Simulation summary

monoclinic Sc4BiSb2As (space group P2/m, #10) / r²SCAN / elastic constant (C46): 16.8 GPa
PbMn3(PO4)3 (space group Imma) / r2SCAN+U / elastic constant (C44): 36.5 GPa / elastic constant (C55): 49.6 GPa / elastic constant (C66): 45.5 GPa
tetragonal Ti2CrRh (space group P4/mmm, #123) / r²SCAN / elastic constant (C11): 288 GPa / elastic constant (C12): 123 GPa / elastic constant (C13): 97.1 GPa / elastic constant (C33): 295 GPa / elastic constant (C44): 88.7 GPa / elastic constant (C66): 84.6 GPa
Bi2FeTiO6 (space group P1) / r2SCAN+U / elastic constant (C44): 33.4 GPa / elastic constant (C55): 41.4 GPa / elastic constant (C66): 35.5 GPa / elastic constant (C14): -8.3 GPa / elastic constant (C15): -9.4 GPa / elastic constant (C16): 0.9 GPa